[r²SCAN ΔSCF] amorphous HfO2/amorphous SiO2 stack sandwiched between TiN(001) electrodes with 1.7 additional oxygen atoms/nm², O atom (bonded to 2 Si at 1.59 to 1.66 Å with an angle of 166°; 2.2 Å from the defect's centre; 4.0 Å into the amorphous SiO2 from the electrode's outer plane) at an O vacancy (2.0 Å into the amorphous SiO2 from the electrode's outer plane) in a stack (remark: atoms' shifts narrowly missed their lab check; one small model of the interface; the stack has a lower, rebuilt form; the shift's zero is unsure by a few tenths of an eV; includes this model's interface dipole): O 1s core-level shift relative to the mean binding energy 3 to 5.5 Å from the metal in defect-free amorphous HfO2 = 0.26 eV
[LDA] t-HfO2:Ba (P42/nmc) with 6.25% Ba on the cation sublattice and 3.12% charge-compensating V_O on the O sublattice, clamped to the polar phase's (001) plane at -2% biaxial strain, in its own lowest orientation, one quasi-random Hf30Ba2O62 cell (remark: the same calculation in r2SCAN+rVV10 missed its lab check; the tetragonal cell is distorted, and is tetragonal only on average): relative energy with respect to the ferroelectric Pca2_1 film = 0.5 meV per formula unit
[DD-PBE0 on HSE06 geometries] GaP, complex formed by Cd at the Ga position and Zn at the Ga position, charge -1, spin 1/2, about Cs symmetry, nucleus: P with 3 Ga at 2.33 to 2.35 Å and 1 Cd at 2.51 Å, 4.07 Å from the atom with the most spin (remark: the isotropic part lacks core polarization): A_iso(³¹P) = 33.5 MHz, axial hyperfine parameter b of phosphorus-31 (with A∥ = a + 2b) = 32.1 MHz
[PBEsol] AlN, Mg in an interstitial position, neutral: smallest eigenvalue of the on-site force-constant matrix of Mg = 12.0 eV/Å², intermediate principal value of the onsite force-constant tensor Φii of the magnesium atom = 12.8 eV/Å², largest eigenvalue of the on-site force-constant matrix of Mg = 18.1 eV/Å²
[PBEsol] hydroxylated (0001) face of La2O3 in the hexagonal phase with an areal density of 10.0 OH per nm², band of the antisymmetric La-O stretch of O bonded to Hf and three La (mixed with the Hf-O stretch of OH bonded to Hf and two La; skeletal bend at La bonded to eight O; one mode per cell) at the reacting site before the step O-HfCl3* + H2O → O-HfCl2(OH)* + HCl (earlier: HfCl4 binds at O-H and loses Cl as HCl), 1.2 nm² cell (remark: one of several forms of this termination): ⟨d⟩ of the stretching bonds = 2.488 angstrom
[LC-ωPBE-D3(BJ)/SMD//B3LYP-D4 with no outer waters] aqueous conversion of [Mo(C2H5O7P2)(OH)(H2O)3]⁻ (octahedral, quartet, ligand bound by 2 phosphoryl O, protonated at alcohol O and phosphoryl O) to [Mo(C2H4O7P2)(H2O)3]⁻ (octahedral, quartet, ligand bound by 1 alcohol O and 2 phosphoryl O, protonated at phosphoryl O), balanced by liquid water; ligand, in any protonation state: 1-hydroxyethane-1,1-diphosphonate (remark: not checked against measurements): standard Gibbs energy change at 25 °C = 6.0 kJ/mol
[r2SCAN] sinoite (Si2N2O), complex formed by C at the N position and P at the Si position, in its lowest form at each charge (remark: not checked against measurements): lowest principal elastic dipole moment at charge 0 (positive sign: defect expands the lattice) = -4.0 eV, middle principal value of the elastic dipole tensor Pij at q = 0 (positive = expands the crystal) = -0.1 eV, largest principal value of the elastic dipole tensor in charge state 0 (positive for lattice expansion) = 1.7 eV
[rev-vdW-DF2] clean Si(001)-(2×1) surface, band of the antisymmetric Sn-H stretch of SnH2 bonded to Ge (one mode per cell) at the reacting site after the step SnH4(g) → SnH3* + H* (at neighbouring atoms of two dimers in one row (bare Si and bare Ge)), 2.4 nm² cell (remark: the product may have lower forms): ω_harm = 1812 cm-1
[DD-PBE0 on HSE06 geometries] wurtzite ZnO (P63mc), Ag on Zn's site next to N on O's site, charge 0, spin 1, about C1 symmetry, nucleus: Ag with 1 N at 2.02 Å and 3 O at 2.15 to 2.25 Å, part of the defect, 2.02 Å from the atom with the most spin (remark: the ground state is unsure): spin density integrated over the atom's Voronoi cell = 0.439 electrons
[harmonic transition-state theory on rev-vdW-DF2] surface reaction Al(CH3)2Cl(ads) → Al(CH3)2(ads) + Cl(ads) on NiAl(110) (Al/Ni termination, Al precoverage 12.8 nm⁻²), 0.94 nm² cell (remark: this method missed its lab check on clean surfaces' barriers; an adsorbed state may be short-lived; the surface itself rearranges; further bonds break past the saddle): log10(k_rev/s⁻¹) at 300 °C, per site at unit coverages = 10.5
[DD-r²SCAN] beta-Si3N4, complex formed by P at the Si position and a missing N atom, on the N site with 3 Si neighbours at a mean 1.74 Å, net spin 1 μB at charge -1 and 0 μB at charge -2 (remark: one charge is never the lowest (negative U); such barriers missed their lab check, and real ones can be far lower): ΔEb for electron capture, q = -1 (classical, from potential energy curves along the configuration coordinate) = 0.23 eV, Marcus activation energy for electron capture by the defect in charge state -1 = 0.07 eV
[RPBE] Mo at the bcc W Σ5 (310)[001] symmetric tilt GB, one solute atom per 0.79 nm² (remark: the same calculation in r2SCAN missed its lab check): min E_seg vs. substitutional solute in bulk W (E_seg < 0: segregation favored) = -0.10 eV
[ωB97M-V//r²SCAN+rVV10] EtSH adsorbed on GaN(10-10), with one F on each top Ga and one H on each top N, coverage 1.01 per nm², intact (remark: not checked against measurements): adsorbate binding energy Eb (more negative = stronger binding) = -0.75 eV
[r²SCAN+rVV10] Ru(0001), with a quarter layer of O in hcp hollows (2×2), surface Ru atom (bonded to O and 9 Ru, and to Cl of the adsorbate; 1.1 Å below the adsorbate-free surface's top heavy atom; one of 2 alike) beside intact adsorbed WCl5, coverage 0.99 per nm²: r(Ru-O) = 2.02 angstrom, length of the shortest ruthenium–ruthenium bond = 2.57 angstrom, longest Ru–Ru bond length = 2.85 angstrom, Ru–Cl bond length to the adsorbate = 2.46 angstrom
[DD-r²SCAN] 4H-SiC, complex formed by Mg at the Si position and a Si-on-C antisite, on the quasi-cubic site of C and the quasi-cubic site of Si, net spin 1 μB at charge -1 and 0 μB at charge -2 (remark: the pair isn't bound at some charges; such values missed their lab check): emission linewidth at 0 K for electron capture by the -1 charge state = 0.37 eV, full width at half maximum of the emission band at 0 K for hole capture at charge -2 = 0.37 eV
[r²SCAN+rVV10] amorphous SiO2 with 4.1 OH per nm², band of the symmetric Si-Cl stretch of Cl bonded to Si (the higher in wavenumber of 2 such; one mode per cell) at the reacting site after the step O-H* + Si2Cl6 → O-Si(SiCl3)Cl2* + HCl (SiCl3 = trichlorosilyl), 1.5 nm² cell (remark: one small patch, and a learned potential made the glass; the product may have lower forms): ⟨d⟩ of the stretching bonds = 2.039 angstrom, axial component of the bond's Cartesian interatomic force constant = 15.4 eV/Å²